Crystal; Space group; Case; Theory; Remark; Ionization potential (IP) [eV]; measured
GaInTe2; -; 2D sheet; HSE06@PBE; -; 5.6; -
monoclinic Pt2SSe2Te (010) surface; No. 8; d_slab = 3.8 Å; PBE; -; 4.8; -
monoclinic SnZrSSe3; No. 8; 2D sheet, number of layers: 1; LDA; -; 6.1; -
monoclinic Bi3SbTe6; No. 8; 2D sheet, 2 monolayers; r²SCAN+D3(BJ); doubtful; 5.2; -
trigonal GaAlN2 (11-20) surface; No. 156; d_slab = 4.7 Å; PBE0@PBE; -; 6.7; -
Y2Se3; -; neutral Se vacancy (6-fold site) in a sheet, 35-atom cell; HSE06@PBE; -; 5.5; -
rhombohedral ZnMgO2 (10-10) surface; No. 166; d_slab = 3.5 Å; PBE; -; 5.5; -
4H-cadmium iodide; -; 2D sheet, 3 monolayers; LDA; -; 6.4; -
rhombohedral WSSe; No. 160; 2D sheet, 2 monolayers; PBE+D3(BJ); doubtful; 5.6; -
In3GaN4; R3m; (11-20) surface, 3.4 Å film; r2SCAN; -; 5.7; -
wurtzite GaN; P63mc; (10-10) surface, 8.3 Å film; HSE06@PBE; -; 6.5; "GaN (P63mc): ionisation energy = 7.5 eV (p-type; sum of electron affinity and band gap)"
Ge2SSe; -; neutral sulfur-on-selenium antisite in a sheet, 32 atoms per supercell; PBE; -; 4.7; -
rhombohedral GaInNSb (11-20) surface; No. 160; d_slab = 3.9 Å; PBEsol; -; 5.1; -
chalcopyrite silver aluminum telluride (110) surface; -; d_slab = 13.2 Å; HSE06@PBE; -; 5.8; -
SiSn; Pmma; (100) surface, 8.3 Å film, hydrogen-capped; LDA; -; 4.6; -
tetragonal GaCu2BSe4 (100) surface; No. 82; d_slab = 13.3 Å; LDA; -; 5.5; -